Simulation summary

r2SCAN meta-GGA run on rhombohedral Co7Pt6 (R-3m, No. 166), (10-11) surface finished: work function Φ = 4.89 eV
r2SCAN meta-GGA run on trigonal Nd3ON2 (P-3m1, No. 164), (0001) surface finished: work function Φ = 4.15 eV
r²SCAN+rVV10 run on orthorhombic Ba3Ir (Cmcm, No. 63), (021) surface finished: work function Φ = 2.42 eV
r2SCAN meta-GGA run on V2Ru4ZnSn (P4/mmm), (111) surface finished: work function Φ = 4.15 eV
r2SCAN meta-GGA run on tetragonal PtCu3Be4 (I4/mmm, No. 139), (102) surface finished: work function Φ = 4.48 eV
r2SCAN meta-GGA run on orthorhombic LaNiSn2 (Cmcm, No. 63), (001) surface, no spin finished: work function Φ = 3.99 eV
r2SCAN meta-GGA run on tetragonal WRe (P4/nmm, No. 129), (111) surface finished: work function Φ = 4.37 eV
r²SCAN+rVV10 run on orthorhombic BaPt3Zn2 (Cmcm, No. 63), (110) surface finished: work function Φ = 3.45 eV
DFT (PBEsol) run on orthorhombic Mo6B5 (Amm2, No. 38), (100) surface finished: work function Φ = 3.48 eV
DFT (PBEsol) run on rhombohedral Ca2Pt3In (R-3m, No. 166), (10-17) surface finished: work function Φ = 3.49 eV
DFT (PBEsol) run on rhombohedral LiAl3 (R-3m, No. 166), (10-11) surface finished: work function Φ = 3.97 eV
r2SCAN meta-GGA run on rhombohedral Y2Th2N3 (R-3m, No. 166), (0001) surface finished: work function Φ = 4.14 eV
r2SCAN meta-GGA run on hexagonal Sc2SiBSe (P63/mmc, No. 194), (21-30) surface finished: work function Φ = 3.94 eV
r2SCAN meta-GGA run on D0a Cu3Al, (001) surface finished: work function Φ = 4.77 eV
DFT (PBEsol) run on trigonal Li6Al2Si (P-3m1, No. 164), (10-11) surface finished: work function Φ = 3.34 eV
r2SCAN meta-GGA run on orthorhombic ScPtBe (Cmcm, No. 63), (021) surface finished: work function Φ = 3.19 eV